Computed values

the gas-phase oxidative addition Rh(C2H4)(acac) + N2H4 → Rh(C2H4)(acac)(NH2)2, acac: acetylacetonate / ωB97X-D3(BJ) / N···N separation in the product (cleaved bond): 3.23 Å / product Mayer bond order (MBO) for the broken N–N bond: 0.09 / shorter new Rh-N bond length in the product: 1.90 Å / rhodium–nitrogen Mayer bond order, shorter new bond in the product: 1.07 / bond length of the longer of the newly formed Rh-N bonds in the product: 1.98 Å / longer new Rh-N bond in the product, Mayer bond order: 1.05